{"formula": "an isolated pair of neutral Cu and Y atoms", "case": "lowest electronic state found, relative to the separate atoms", "xc": "scalar-relativistic LDA", "remark": "not checked against measurements", "interaction energy (0.25 Å apart) [eV]": 11414.5, "interaction energy (0.3 Å apart) [eV]": 7372.8, "interaction energy (0.35 Å apart) [eV]": 4919.1, "interaction energy (0.4 Å apart) [eV]": 3430.9, "interaction energy (0.45 Å apart) [eV]": 2446.1, "interaction energy (0.5 Å apart) [eV]": 1783.0}
{"formula": "rearranged form of amorphous Si3N4 with NH2 and NH", "case": "one impact of a neutral 5 eV H atom, incident along the normal, on a line that passes 1.12 Å from N 4.2 Å below the top and 0.41 Å from Si 5.2 Å below the top, slab at 0 K, depths below the host's highest atom, negative above it", "xc": "r²SCAN molecular dynamics", "remark": "the total energy wasn't well conserved; one trajectory, not a mean; a learned potential made the glass", "kinetic energy of the projectile (at 0.3 fs) [eV]": 5.02, "kinetic energy of the projectile (at 2.3 fs) [eV]": 5.03, "kinetic energy of the projectile (at 4.4 fs) [eV]": 5.03, "kinetic energy of the projectile (at 6.4 fs) [eV]": 5.03, "kinetic energy of the projectile (at 8.4 fs) [eV]": 5.04, "kinetic energy of the projectile (at 10.4 fs) [eV]": 5.04}
{"formula": "ordered PbZr₀.₅Ti₀.₅O₃", "sg": "R3m", "case": "Ta-for-Zr substitution (Ta_Zr)", "xc": "r2SCAN", "Bader charge of the Ta atom (defect charge +1) [e]": 2.98}
{"formula": "vacancy-containing SrTiO₃ perovskite (1 Sr-site and 1 O-site vacancy in 4 formula units)", "case": "lowest arrangement found, stress-free", "xc": "r²SCAN+rVV10", "remark": "not checked against measurements", "energy relative to 0.75 perovskite SrTiO3 + 0.25 rutile TiO2 [meV per formula unit]": 583.7}
{"formula": "an adlayer of atomic F on Ru/Si-terminated CsCl-type RuSi(110)", "case": "0.97 nm² cell", "xc": "RPBE//rev-vdW-DF2", "remark": "not checked against measurements; the surface itself rearranges; at best metastable in rev-vdW-DF2; lies above a mixture of thinner and denser layers in rev-vdW-DF2; may be far too high, as forms that rebuild the surface were set aside", "mean formation energy per adsorbate (14.4 per nm², against F2(g)) [eV]": -2.81, "mean formation energy per adsorbate (15.4 per nm², against F2(g)) [eV]": -2.84}
{"formula": "clean C54-TiSi₂(001) surface", "case": "reaction Si-[C3H9Si]* + Hf(NMe2)4 → Si-Hf(NMe2)3* + [C3H9Si]NMe2* (Hf(NMe2)4 = tetrakis(dimethylamido)hafnium) at a full inhibitor layer of (dimethylamino)trimethylsilane (bound by SiMe3(NMe2) → SiC3H9* + C2H6N*; 1.3 per nm²), 1.57 nm² cell", "xc": "r²SCAN+rVV10", "remark": "other bonds change too; the slab has a lower form", "reacting Si-N distance at the transition state [Å]": 2.34, "reacting Si-Si distance at the transition state [Å]": 2.49, "reacting Hf-Si distance at the transition state [Å]": 2.77, "reacting Hf-N distance at the transition state [Å]": 2.21}
{"formula": "polar orthorhombic (Pca21) HfO2 with Al on 3.12% of the cation sites and F on 1.56% of the anion sites", "case": "stress-free, one quasi-random Hf31AlO63F cell, uniform polarization reversal with the polar and spacer layers swapping roles", "xc": "r2SCAN", "remark": "not checked against measurements", "switching barrier [meV per formula unit]": 53.1, "energy of the reversed state relative to the start, with the dopants left in place [meV per formula unit]": 14.0, "spontaneous polarization (half the charge switched along c) [μC/cm²]": 47.9}
{"formula": "L21 Ni₂ZrAl", "case": "r2SCAN structure", "xc": "HSE06 + Boltzmann transport with a constant mean free path", "remark": "not checked against measurements; the lattice has imaginary phonons at 295 K in one or more functionals", "transverse orbital magnetoresistance Δρ/ρ (averaged over three axes, with field times mean free path at 100 T nm) [%]": 1.4, "transverse orbital magnetoresistance Δρ/ρ (averaged over three axes, with field times mean free path at 1000 T nm) [%]": 40, "longitudinal orbital magnetoresistance Δρ/ρ (averaged over three axes, with field times mean free path at 100 T nm) [%]": 0.90, "longitudinal orbital magnetoresistance Δρ/ρ (averaged over three axes, with field times mean free path at 1000 T nm) [%]": 14}
{"formula": "amorphous HfO₂ with 6.7×10¹⁴ OH/cm²", "case": "reaction O-H* + HfCp2Cl2 → O-Hf(C5H5)2Cl* + HCl (HfCp2Cl2 = dichlorobis(cyclopentadienyl)hafnium) at a full inhibitor layer of bis(dimethylamino)dimethylsilane (bound by SiMe2(NMe2)2 + H* → SiC4H12N* + C2H7N; 1.7 per nm²), 1.19 nm² cell", "xc": "optB88-vdW//r²SCAN+rVV10", "remark": "not checked against measurements; from a constrained structure, not a true saddle; one patch of a glass that a learned potential made", "transition-state energy (relative to the separated reactants) [eV]": 0.56, "activation barrier (from the adsorbed state) [eV]": 1.45, "shift of the transition-state energy by the inhibitor (inhibited less uninhibited surface, each at its best site) [eV]": 1.24}
{"formula": "amorphous Al2O3 with 7.2 OH per nm²", "case": "reaction O-H* + B2H6 → O-B2H5* + H2, 1.11 nm² cell, gas at 10 Pa", "xc": "transition-state theory on HSE06-D3(BJ)//r²SCAN+rVV10", "remark": "not checked against measurements; one patch of a glass that a learned potential made; other bonds change too; the slab has a lower form", "Arrhenius activation energy of desorption of the gaseous product (250 °C) [eV]": 0.03, "log10 of the rate constant of desorption of the gaseous product in s⁻¹ (250 °C)": 12.8}
{"formula": "clean (110) facet of W", "case": "reaction SiMe2Cl2 → SiC2H6* + Cl* + Cl* (SiMe2Cl2 = dichlorodimethylsilane), 1.13 nm² cell", "xc": "r²SCAN+rVV10", "Si-Cl distance at the transition state (a bond that the reaction breaks) [Å]": 2.16, "lower bound on the transition state's imaginary frequency [cm-1]": 167}
{"formula": "anatase TiO₂", "sg": "I4₁/amd", "case": "Cu-for-Ti substitution (Cu_Ti), charge -1, spin 1, about D2d symmetry, nucleus: Cu with 6 O at 1.96 to 1.99 Å, part of the defect and with the most spin", "xc": "DD-PBE0 on HSE06 geometries", "remark": "transition-metal guests' couplings missed their lab check; the orbital term is left out, and may be large", "axial ⁶³Cu hyperfine coupling b (A∥ = a + 2b) [MHz]": -6.36}
{"formula": "dissociative electron capture by gaseous MgClI to give MgCl + I⁻", "xc": "CCSD(T)//ωB97X-D3(BJ)", "remark": "not checked against measurements", "thermochemical threshold energy at 0 K [eV]": 0.43}
{"formula": "bare α-quartz SiO2(0001), closed by siloxane bridges", "case": "band of the C-H stretch of CH2 bonded to C and N (the higher in wavenumber of 2 such; one mode per cell) at the reacting site after the step Hf(NEtMe)4 → Hf(NEtMe)3* + NEtMe*, 1.4 nm² cell", "xc": "r²SCAN+rVV10", "remark": "the product may have lower forms", "mean length of the stretching bonds [Å]": 1.100, "Cartesian force constant between the bond's two atoms (along the bond) [eV/Å²]": 27.7}
{"formula": "SiCl3CH3 adsorbed on Co/Si-terminated CoSi(100)", "xc": "rev-vdW-DF2", "remark": "this method missed its lab check; an adsorbed state has a lower form, perhaps behind a barrier", "adsorption energy (negative if bound) [eV]": -0.70, "formation energy (against CH4(g), SiH4(g), HCl(g) and H2(g)) [eV]": -3.08}
{"formula": "Si dangling bond with mixed back-bonding (two O, one Si) near SiO₂-covered Si(001), model 2", "case": "0.9 Å into the amorphous SiO2 from interface 1, total charge 0, reaction: Si-H + HF → Si-F + H2", "xc": "r²SCAN + transition-state theory with a kT/h prefactor", "remark": "one path at one site in one model; not checked against measurements", "log10 of the zero-point-corrected reverse rate per second (at 125 °C)": -21.0, "log10 of the zero-point-corrected reverse rate per second (at 400 °C)": -6.9}
{"formula": "gaseous Rh(OAc)2", "case": "name: bis(acetato)rhodium", "xc": "ωB97M-V//ωB97X-D3(BJ)", "remark": "a ground state's spin is unsure", "change in the cation's energy on relaxing from the neutral's geometry [eV]": -0.33}
{"formula": "gaseous ZrHF2", "case": "name: difluorohydridozirconium", "xc": "binary-encounter-Bethe (BEB) theory on Hartree-Fock orbitals with an ωB97M-V threshold", "remark": "not checked against measurements; Hartree-Fock's electronic state may differ from DFT's", "total electron-impact ionization cross section at 10 eV [Å²]": 0.234, "total electron-impact ionization cross section at 12 eV [Å²]": 0.494, "total electron-impact ionization cross section at 15 eV [Å²]": 1.12, "total electron-impact ionization cross section at 20 eV [Å²]": 2.20, "total electron-impact ionization cross section at 30 eV [Å²]": 4.07, "total electron-impact ionization cross section at 50 eV [Å²]": 5.67}
{"formula": "short-circuited W(110)/Pca2_1-Hf₀.₅Zr₀.₅O₂(001)/W(110) heterostructure", "case": "8 cation planes thick, ordered alloy, bcc W strained to fit the film, abrupt single-domain model, polarization counted from cubic fluorite, with 1/2 N added for each outermost cation at its top interface, polarized toward the top interface", "xc": "r²SCAN+rVV10", "remark": "not checked against measurements", "out-of-plane electric field in the film (negative if it opposes the polarization) [MV/cm]": 1.3}
{"formula": "gaseous FeBr2(CO)2⁺", "case": "sextet, cation of: dibromodicarbonyliron", "xc": "ωB97M-V//ωB97X-D3(BJ)", "remark": "a ground state's spin is unsure", "electronic energy of the quartet relative to the sextet [eV]": 0.24}
{"formula": "cassiterite (SnO₂)", "case": "Fe-for-Sn substitution (Fe_Sn), charge +1, 3 unpaired electrons, no free-carrier scattering, 1e20 defects/cm³", "xc": "r²SCAN + T-matrix and Boltzmann transport", "remark": "this method missed its lab check on dopants that give free carriers; leaves out scattering by the defect's spin or reorientation; the change in the bonds probably reaches beyond the atoms calculated", "mean phonon-defect scattering rate from the mass change alone (1.5 THz) [ns⁻¹]": 0.21, "mean phonon-defect scattering rate from the mass change alone (2 THz) [ns⁻¹]": 0.72, "mean phonon-defect scattering rate from the mass change alone (3 THz) [ns⁻¹]": 4.5, "mean phonon-defect scattering rate from the mass change alone (4 THz) [ns⁻¹]": 22, "mean phonon-defect scattering rate from the mass change alone (6 THz) [ns⁻¹]": 42, "mean phonon-defect scattering rate from the mass change alone (8 THz) [ns⁻¹]": 36}
{"formula": "the gas-phase dissociation tBuF → CH3CF(CH2)CH3 + H", "case": "parent molecule: tert-butyl fluoride", "xc": "PBE0-D3(BJ)//ωB97X-D3(BJ)", "remark": "not checked against measurements", "bond dissociation energy at 0 K [eV]": 4.23}
{"formula": "SiHCl3 adsorbed on bare Ni(111)", "case": "coverage 1.20 per nm², intact", "xc": "r²SCAN+rVV10", "remark": "at best metastable, as a reacted form is lower in r2SCAN+rVV10", "net Bader charge on the adsorbate [e]": -0.03, "work function change on adsorption [eV]": -0.92, "magnitude of the adsorbate's Hirshfeld spin moment [μB]": 0.03}
{"formula": "rutile TiO₂ with 1 Ti replaced by Ga and 1 O by Cl in a supercell of 8 formula units", "case": "lowest arrangement found, stress-free, space group Cm, the ideal rutile cell's axes a ≤ b", "xc": "LDA", "remark": "the same calculation in PBEsol on the r2SCAN+rVV10 structure missed its lab check", "optical permittivity along a": 6.52, "optical permittivity along b": 6.52, "optical permittivity along c": 7.66}